compound	space group	system	method	result
Ti2SeTe3	P3m1	-	rev-vdW-DF2	lowest optical phonon frequency at Γ (imaginary shown as negative) 18.99 1/cm
Pb₂SnRuO₆	P4/mmm	-	SevenNet-l3i5 (machine-learned potential)	lowest optical phonon frequency at Γ (imaginary shown as negative) -98.71 1/cm
CdZn$_{3}$STe$_{3}$	Pm	-	PET-OMat-S (machine-learned potential)	lowest optical phonon frequency at Γ (imaginary shown as negative) 33.43 1/cm
Zn2SeS	P-4m2	+2% biaxial strain in the (001) plane	Stillinger-Weber (force field)	lowest optical phonon frequency at Γ (imaginary shown as negative) 138.3 1/cm
ZnGeN2	R3m	-	PBE+D3	lowest optical phonon frequency at Γ (imaginary shown as negative) 114.5 1/cm
rutile SnO$_{2}$	-	-	DFT-LDA	lowest optical phonon frequency at Γ (imaginary shown as negative) 95.06 1/cm
In2MnF4	I4/mmm	-	CHGNet 0.3.0 (machine-learned potential)	lowest optical phonon frequency at Γ (imaginary shown as negative) 27.47 1/cm
Al$_{5}$GaP$_{6}$ (aluminum gallium phosphide)	P31m	biaxial ε$_{∥}$ = +0.8%, (0001) plane	GFN1-xTB (tight binding)	lowest optical phonon frequency at Γ (imaginary shown as negative) 88.34 1/cm
BaS2	C2/c	-	AM05	lowest optical phonon frequency at Γ (imaginary shown as negative) 66.58 1/cm
As$_{3}$SbSe$_{3}$Te$_{3}$	Pm	-	PBE+D3(BJ)	lowest optical phonon frequency at Γ (imaginary shown as negative) 28.46 1/cm
Hf$_{2}$SnGeO$_{8}$	Cmmm	biaxial ε$_{∥}$ = +0.5%, (001) plane	DFT (PBEsol)	lowest optical phonon frequency at Γ (imaginary shown as negative) 84.86 1/cm; mean electronic dielectric constant ε$_{∞}$ 4.616; polarization-averaged long-wavelength refractive index 2.148
ScTaC$_{2}$ (scandium tantalum carbide)	R-3m	biaxial ε$_{∥}$ = +0.8%, (0001) plane	PET-OMAD-S (machine-learned potential)	lowest optical phonon frequency at Γ (imaginary shown as negative) 188.6 1/cm
ScPO$_{4}$	I-4	-	PET-OMAD-S (machine-learned potential)	lowest optical phonon frequency at Γ (imaginary shown as negative) 38.43 1/cm
ScAlO$_{3}$ (scandium aluminum oxide)	R3m	-	PBE+D3(BJ)	lowest optical phonon frequency at Γ (imaginary shown as negative) 129.7 1/cm; mean electronic dielectric constant ε$_{∞}$ 4.178; polarization-averaged long-wavelength refractive index 2.044; Δn (n$_{e}$ − n$_{o}$) -0.032
Ag-Hg-Sn compound Ag$_{2}$HgSn	F-43m	-	DFT (PBEsol)	lowest optical phonon frequency at Γ (imaginary shown as negative) 66.51 1/cm
BiSbSe$_{2}$Te	R3m	-	PET-OMat-S+D3(BJ) (machine-learned potential)	lowest optical phonon frequency at Γ (imaginary shown as negative) 48.68 1/cm
Rh-Ni-Al compound RhNiAl$_{2}$	P4/mmm	at p = 3 GPa	MACE-MPA-0 (machine-learned potential)	lowest optical phonon frequency at Γ (imaginary shown as negative) 137.4 1/cm
Zn$_{2}$GaIn$_{3}$O$_{8}$ (zinc gallium indium oxide)	R-3m	-	DFT (PBEsol)	lowest optical phonon frequency at Γ (imaginary shown as negative) 78.16 1/cm; mean electronic dielectric constant ε$_{∞}$ 4.661; polarization-averaged long-wavelength refractive index 2.159
AgBiO$_{2}$ (silver bismuth oxide)	P4mm	at p = 1.5 GPa	DFT (PBEsol)	lowest optical phonon frequency at Γ (imaginary shown as negative) 97.20 1/cm
Cd4TeSe3	P-43m	-	PET-OMAD-S (machine-learned potential)	lowest optical phonon frequency at Γ (imaginary shown as negative) 37.23 1/cm
Ni-Fe compound NiFe$_{2}$	Fm-3m	-	DFT (PBEsol)	lowest optical phonon frequency at Γ (imaginary shown as negative) 197.1 1/cm
HfTiO$_{4}$ (hafnium titanium oxide)	C2/m	-	SevenNet-0 (machine-learned potential)	lowest optical phonon frequency at Γ (imaginary shown as negative) 15.18 1/cm
ZrS$_{2}$ (zirconium sulfide)	-	2D form, +1.5% in-plane biaxial strain	DFT-LDA	lowest optical phonon frequency at Γ (imaginary shown as negative) 158.5 1/cm
Pb-Li-Sn compound PbLi$_{2}$Sn	Fm-3m	[110]–[001] shear strain: +4.5%	MACE-MPA-0 (machine-learned potential)	lowest optical phonon frequency at Γ (imaginary shown as negative) 44.22 1/cm